Computed values

| formula | symmetry | case | method | remark | isotropic ²⁹Si hyperfine coupling a [MHz] | axial ²⁹Si hyperfine coupling b (A∥ = a + 2b) [MHz] |
|---|---|---|---|---|---|---|
| 4H-SiC | - | Si-site Pt (PtSi), 4H polytype, charge -1, spin 3/2, on the hexagonal site of Si, about C3v symmetry, nucleus: Si with 4 C at 1.84 to 1.90 Å, 3.11 Å from the atom with the most spin, mean of 3 alike | HSE06 hybrid DFT | the isotropic part lacks core polarization | -3.33 | -0.45 |
| quartz (SiO2) | P3_221, trigonal | C–K complex (C(Si)–K(i)), charge 0, spin 1/2, about C1 symmetry, nucleus: Si with 4 O at 1.59 to 1.64 Å, 2.74 Å from the atom with the most spin | HSE06 hybrid DFT | the isotropic part lacks core polarization | -10.8 | -1.67 |
| diamond cubic Si | - | Au–Bi complex (AuSi–BiSi), charge +1, spin 3/2, about C3v symmetry, nucleus: Si with 4 Si at 2.34 to 2.36 Å, 6.4 Å from the atom with the most spin, mean of 3 alike | DD-PBE0 on HSE06 geometries | the ground state is unsure; the isotropic part lacks core polarization | -1.51 | -1.24 |
| beta-Si3N4 | P6_3/m, hexagonal | Hf–Mg complex (HfSi–MgSi), charge -1, spin 1/2, about Cs symmetry, nucleus: Si with 4 N at 1.69 to 1.72 Å, 1.69 Å from the atom with the most spin | DD-PBE0 on HSE06 geometries | the isotropic part lacks core polarization | 28.2 | 0.54 |
| hafnon (HfSiO4) | - | Hf-site Co (CoHf), charge -2, spin 3/2, about Cs symmetry, nucleus: Si with 4 O at 1.60 to 1.63 Å, 3.49 Å from the atom with the most spin | r2SCAN on HSE06 geometries | the isotropic part lacks core polarization | -3.42 | -0.55 |
| Si2N2O | Cmc21 | C on N's site next to O on N's site, charge +1, spin 1/2, about C1 symmetry, nucleus: Si with 1 O at 1.62 Å, 2 N at 1.71 to 1.73 Å and 1 C at 1.82 Å, 1.82 Å from the atom with the most spin | PBEsol on HSE06 geometries | the isotropic part lacks core polarization | 29.5 | -0.82 |
| ZrSiO4 | I41/amd | F on O's site next to a vacancy of Si, charge 0, spin 1/2, about Cs symmetry, nucleus: Si with 4 O at 1.62 to 1.64 Å, 3.38 Å from the atom with the most spin | DD-PBE0 on HSE06 geometries | the isotropic part lacks core polarization | 0.18 | -0.38 |